DFT results

Formula, Theory, Remark, Result
Fe₀.₆₇Co₀.₁₁B₀.₂₂ glass, r²SCAN, a learned potential made the glass, density ρ 7.437 g/cm^3; mean coordination number 12.16; bond length (mean) 2.449 Å; E_form 0.003 eV atom⁻¹
amorphous Si₀.₆₆La₀.₃₄O₁.₈₃, r2SCAN+rVV10, a learned potential made the glass, density ρ 3.90 g/cm^3
amorphous Bi68Si32 oxide, r2SCAN+rVV10, a learned potential made the glass, density ρ 6.955 g/cm^3; tensile modulus 50.408 GPa; average number of nearest neighbors per cation 4.836; bond length (mean) 2.121 Å; E_form -1.925 eV atom⁻¹
amorphous Zn65In25Al10 oxide, r2SCAN+rVV10, a learned potential made the glass, density ρ 5.77 g/cm^3
amorphous As₀.₁₃Te₀.₈₇, r2SCAN+rVV10, a learned potential made the glass, density ρ 5.670 g/cm^3; tensile modulus 19.099 GPa; mean coordination number 2.399; bond length (mean) 2.798 Å; E_form 0.127 eV atom⁻¹
amorphous Ge50As14Te26Se10, r2SCAN+rVV10, a learned potential made the glass, density ρ 5.23 g/cm^3
amorphous Zr₀.₆₃Si₀.₂₉Y₀.₀₈O₁.₉₆, r2SCAN+rVV10, a learned potential made the glass, density ρ 4.55 g/cm^3
amorphous Al₀.₇₆Si₀.₁₂Zr₀.₁₂O₁.₆₂, r2SCAN+rVV10, a learned potential made the glass, density ρ 3.419 g/cm^3; tensile modulus 142.405 GPa; average number of nearest neighbors per cation 4.721; bond length (mean) 1.841 Å; E_form -3.237 eV atom⁻¹
amorphous Si71Al19La10 oxynitride with 36% N, r2SCAN+rVV10, a learned potential made the glass, density ρ 3.261 g/cm^3; tensile modulus 128.867 GPa; average number of nearest neighbors per cation 4.345; bond length (mean) 1.848 Å; E_form -2.342 eV atom⁻¹
amorphous Zr81Ta19 oxide, r2SCAN+rVV10, a learned potential made the glass, density ρ 6.181 g/cm^3; tensile modulus 129.367 GPa; average number of nearest neighbors per cation 6.495; bond length (mean) 2.115 Å; E_form -3.537 eV atom⁻¹
amorphous Si₀.₅₅K₀.₃P₀.₁₅O₁.₆₂₅, r2SCAN+rVV10, a learned potential made the glass, density ρ 2.35 g/cm^3
amorphous In₀.₁₁Ge₀.₄₈Se₀.₁₆S₀.₂₅, r2SCAN+rVV10, a learned potential made the glass, density ρ 4.666 g/cm^3; tensile modulus 44.808 GPa; mean coordination number 3.297; bond length (mean) 2.500 Å; E_form -0.166 eV atom⁻¹
amorphous Ge₀.₂₅Si₀.₁₈Te₀.₃₉S₀.₁₈, r2SCAN+rVV10, a learned potential made the glass, density ρ 4.198 g/cm^3; tensile modulus 20.457 GPa; mean coordination number 2.853; bond length (mean) 2.511 Å; E_form -0.117 eV atom⁻¹
amorphous Ge₀.₂₁Si₀.₁₈S₀.₆₁, r2SCAN+rVV10, a learned potential made the glass, density ρ 2.54 g/cm^3
amorphous Hf₀.₇₁Al₀.₁₉Zr₀.₁O₁.₉₀₅, r2SCAN+rVV10, a learned potential made the glass, density ρ 8.08 g/cm^3
amorphous Sb₀.₁₆Te₀.₆₉Se₀.₁₅, r2SCAN+rVV10, a learned potential made the glass, density ρ 5.667 g/cm^3; tensile modulus 19.236 GPa; mean coordination number 2.437; bond length (mean) 2.818 Å; E_form 0.040 eV atom⁻¹
amorphous Ti₀.₅₄Nb₀.₄Hf₀.₀₆O₂.₂, r2SCAN+rVV10, a learned potential made the glass, density ρ 4.550 g/cm^3; tensile modulus 104.265 GPa; average number of nearest neighbors per cation 5.758; bond length (mean) 1.966 Å; E_form -3.118 eV atom⁻¹
amorphous Ta₀.₅₅Al₀.₃₄Ba₀.₁₁O₁.₉₉₅, r2SCAN+rVV10, a learned potential made the glass, density ρ 6.153 g/cm^3; tensile modulus 85.643 GPa; average number of nearest neighbors per cation 5.431; bond length (mean) 2.059 Å; E_form -3.129 eV atom⁻¹
"amorphous AlSiBOxNy (Al:Si:B = 61:34:5, O:N = 58:42)", r2SCAN+rVV10, a learned potential made the glass, density ρ 2.998 g/cm^3; tensile modulus 183.079 GPa; average number of nearest neighbors per cation 4.226; bond length (mean) 1.788 Å; E_form -2.257 eV atom⁻¹
amorphous Sn₀.₇₆Ga₀.₂₄O₁.₈₈, r2SCAN+rVV10, a learned potential made the glass, density ρ 6.347 g/cm^3; tensile modulus 133.629 GPa; average number of nearest neighbors per cation 5.652; bond length (mean) 2.035 Å; E_form -1.791 eV atom⁻¹
amorphous P10Se77S13, r2SCAN+rVV10, a learned potential made the glass, density ρ 3.71 g/cm^3
amorphous Fe41Co38P21, r²SCAN, a learned potential made the glass, density ρ 7.574 g/cm^3; mean coordination number 12.18; bond length (mean) 2.526 Å; E_form -0.143 eV atom⁻¹
"amorphous AlHfSiOxNy (Al:Hf:Si = 58:25:17, O:N = 81:19)", r2SCAN+rVV10, a learned potential made the glass, density ρ 5.067 g/cm^3; tensile modulus 163.614 GPa; average number of nearest neighbors per cation 4.826; bond length (mean) 1.898 Å; E_form -2.892 eV atom⁻¹
amorphous Sn₀.₄₆In₀.₂₇Hf₀.₁₆Ga₀.₁₁O₁.₈₁, r2SCAN+rVV10, a learned potential made the glass, density ρ 6.99 g/cm^3
amorphous Ta₀.₅₈Bi₀.₁₉Ti₀.₁₆Ba₀.₀₇O₂.₁₂₅, r2SCAN+rVV10, a learned potential made the glass, density ρ 7.30 g/cm^3
amorphous In₀.₆₅Sn₀.₃₅O₁.₆₈, r2SCAN+rVV10, a learned potential made the glass, density ρ 6.733 g/cm^3; tensile modulus 110.825 GPa; average number of nearest neighbors per cation 5.689; bond length (mean) 2.120 Å; E_form -1.772 eV atom⁻¹
"amorphous SiMgOxNy (Si:Mg = 91:9, O:N = 40:60)", r2SCAN+rVV10, a learned potential made the glass, density ρ 2.835 g/cm^3; tensile modulus 177.769 GPa; average number of nearest neighbors per cation 4.078; bond length (mean) 1.747 Å; E_form -1.726 eV atom⁻¹
amorphous Ge29Sb12Se37S22, r2SCAN+rVV10, a learned potential made the glass, density ρ 4.264 g/cm^3; tensile modulus 22.293 GPa; mean coordination number 2.730; bond length (mean) 2.422 Å; E_form -0.197 eV atom⁻¹
amorphous Te₀.₇Si₀.₃, r2SCAN+rVV10, a learned potential made the glass, density ρ 4.46 g/cm^3
amorphous Ge₀.₃₈Sb₀.₁₁Se₀.₅₁, r2SCAN+rVV10, a learned potential made the glass, density ρ 4.868 g/cm^3; tensile modulus 26.372 GPa; mean coordination number 2.883; bond length (mean) 2.517 Å; E_form -0.126 eV atom⁻¹
amorphous In67Mg19W14 oxide, r2SCAN+rVV10, a learned potential made the glass, density ρ 6.52 g/cm^3
amorphous Sb₀.₃P₀.₀₈Te₀.₆₂, r2SCAN+rVV10, a learned potential made the glass, density ρ 5.713 g/cm^3; tensile modulus 21.790 GPa; mean coordination number 2.656; bond length (mean) 2.834 Å; E_form 0.046 eV atom⁻¹